First-principles data

interface between largely disordered Cd<sub>3</sub>Ti and a-HfSiO<sub>4</sub>, interfacial oxygen 4.5 nm⁻²; r²SCAN with HSE06 band edges (remark: a learned potential made the glass; doubtful); φ<sub>Bp</sub>: 4.427 eV
interface between Zr<sub>3</sub>Cu and a-SiO<sub>2</sub>; r²SCAN with HSE06 band edges (remark: a learned potential made the glass; doubtful); φ<sub>Bp</sub>: 5.715 eV
interface between CoOs and a-Al<sub>2</sub>O<sub>3</sub>; r²SCAN with HSE06 band edges (remark: a learned potential made the glass; doubtful); φ<sub>Bp</sub>: 3.736 eV
crystalline W3MoN4 on amorphous HfO2 with 2 O/nm² between them; r²SCAN with HSE06 band edges (remark: a learned potential made the glass; doubtful); φ<sub>Bp</sub>: 3.776 eV
interface between crystalline Zr<sub>3</sub>HfN<sub>4</sub> and a-HfO<sub>2</sub>, interfacial oxygen 2 nm⁻²; r²SCAN with HSE06 band edges (remark: a learned potential made the glass; doubtful); φ<sub>Bp</sub>: 4.091 eV
P-6m2 WN(10-10) on C2/m BiS2(10-1); r²SCAN+rVV10 with HSE06 band edges (remark: this method failed a lab check: a barrier's change between two metals on one substrate); φ<sub>Bp</sub>: 1.26 eV
a-Hf<sub>0.5</sub>Sc<sub>0.5</sub>O<sub>1.5</sub>N<sub>0.17</sub>–GaN interface; r²SCAN with hybrid band edges (remark: a learned potential made the glass); VBO (hole barrier): 0.364 eV
interface between crystalline Mo<sub>3</sub>WC<sub>4</sub> and a-HfO<sub>2</sub>, interfacial oxygen 7 nm⁻²; r²SCAN with HSE06 band edges (remark: a learned potential made the glass; doubtful); φ<sub>Bp</sub>: 3.46 eV
W3Nb on amorphous ZrO2; r²SCAN with HSE06 band edges (remark: a learned potential made the glass; doubtful); φ<sub>Bp</sub>: 3.874 eV
a-Y<sub>0.8</sub>B<sub>0.2</sub>O<sub>1.5</sub>–GaN interface; r²SCAN with hybrid band edges (remark: a learned potential made the glass); VBO (hole barrier): 1.236 eV
interface between crystalline Mo<sub>3</sub>TiN<sub>4</sub> and a-HfO<sub>2</sub>, interfacial oxygen 2 nm⁻²; r²SCAN with HSE06 band edges (remark: a learned potential made the glass; doubtful); φ<sub>Bp</sub>: 3.615 eV
largely disordered Lu3Nb on amorphous ZrO2; r²SCAN with HSE06 band edges (remark: a learned potential made the glass; doubtful); φ<sub>Bp</sub>: 4.371 eV
interface between Re<sub>3</sub>Mn and a-ZrO<sub>2</sub>; r²SCAN with HSE06 band edges (remark: a learned potential made the glass; doubtful); φ<sub>Bp</sub>: 3.72 eV
interface between largely disordered Ba and a-ZrO<sub>2</sub>; r²SCAN with HSE06 band edges (remark: a learned potential made the glass; doubtful); φ<sub>Bp</sub>: 4.364 eV
crystalline Ta3Tc on amorphous HfO2 with 2 O/nm² between them; r²SCAN with HSE06 band edges (remark: a learned potential made the glass; doubtful); φ<sub>Bp</sub>: 3.994 eV
amorphous Ga0.7Ba0.3O1.35 on 4H-SiC; r²SCAN with hybrid band edges (remark: a learned potential made the glass); VBO (hole barrier): 2.371 eV